{"formula": "Al₂O₃", "sg": "#167", "case": "corundum prototype, stretched to equal strain along both in-plane axes of (101̄0), perpendicular strain optimized", "xc": "r2SCAN", "remark": "past the first instability in r2SCAN", "length of the most stretched Al–O bond at 12% biaxial strain [Å]": 2.808}